DFT results

HISS run on La2GeI2 (space group R-3m, No. 166), atomically thin sheet, layer number N = 1 finished: calculated direct band gap = 0.954 eV, directionally averaged hole effective mass (harmonic mean) = 0.587 mₑ
PBEsol run on RbNaTlBi, slab model of the (11-20) surface, around 11 Å in thickness, indices relative to the ordered structure's axes, outermost Na exchanged for K finished: calculated direct band gap = 0.739 eV
HSE06 run on (101) BaIn2Te4 surface (space group P4/nbm, No. 125), 8.1 Å thick film finished: calculated direct band gap = 1.937 eV
HSE06 run on Cs2SnCl6 (space group P-3m1), (10-10) surface, 6.2 Å film finished: calculated direct band gap = 4.367 eV; vs expt.: bulk Cs2SnCl6 (vacancy-ordered double perovskite, Fm-3m): band gap 3.9 eV
HSEsol+SOC run on TiSn3S3Se5 (space group Pm, No. 6) finished: calculated direct band gap = 0.848 eV
HISS run on CaBi2O6 (space group P-31m), (11-20) surface, 8.3 Å film finished: calculated direct band gap = 3.049 eV
PBEsol run on YBO2Se (space group Cmc21), (100) surface, 11.2 Å film finished: calculated direct band gap = 2.828 eV
HISS run on CdHg2Zn2Te5 (space group I-4m2) finished: calculated direct band gap = 1.247 eV
HSE06 run on Ba2CaMoO6 (space group C2/m, No. 12) finished: calculated direct band gap = 3.601 eV
HSE06 run on (100) CsCdAs surface (space group P4/nmm, No. 129), 13.8 Å thick film finished: calculated direct band gap = 0.905 eV
HISS+SOC run on (100) Sr2Ti2AsSbOF2 surface (space group I4mm, No. 107), 4.0 Å thick film finished: calculated direct band gap = 0.829 eV
HSEsol run on sodium hexachlorozirconate (space group R-3, No. 148), atomically thin sheet, 4L finished: calculated direct band gap = 4.973 eV